Crystal	Symmetry	Theory	InGaO₃–ScGaO₃ mixing energy (P63/mmc endmembers as reference) [meV per atom]
Ga4 In3 O12 Sc1	C2/m	HSE06 hybrid DFT	7.083